## tetragonal HgBa2Ca2Mn3O8 (No. 123)
GGA-PBEsol results
energy of formation: -2.2 eV per atom

## orthorhombic GaB7N4P4 (No. 25)
rev-vdW-DF2 results
energy of formation: -0.4 eV per atom

## monoclinic HfV2IrO8 (No. 12)
GGA-PBE results
energy of formation: -2.2 eV per atom

## monoclinic Pt3PdSi4 (No. 6)
r²SCAN results
remark: doubtful: it includes the strain energy of another functional's geometry
energy of formation: -0.6 eV per atom

## m-Ni4B3
SevenNet-0 (machine-learned potential) results
energy of formation: -0.3 eV per atom
experiment: Ni4B3 (orthorhombic, Pnma): formation enthalpy -179.1 kJ/mol (298 K)

## HfZrC2 (R-3m)
PET-OMat-S (machine-learned potential) results
energy of formation: -1.0 eV per atom

## rhombohedral Mg2Sn3O5 (No. 160)
GGA-PBE results
energy of formation: -1.5 eV per atom

## cubic Mn3S4 (No. 227)
GGA-PBE results
remark: not the ground state
energy of formation: -0.5 eV per atom